Task: estimate the PBEsol ΔSCF on r2SCAN+rVV10 geometries result for a surface Al atom (bonded to 3 O, and to C of the adsorbate; 0.2 Å above the adsorbate-free surface's top heavy atom) beside intact adsorbed GaEt3 on bare, unpassivated (0001) surface of the α polymorph of Al₂O₃ (at a coverage of 0.73/nm²) (remark: its lab check passed, but had no case like this; at best metastable, as a reacted form is lower).
Answer: XPS chemical shift of Al 2p3/2 from the substrate component 0.38 eV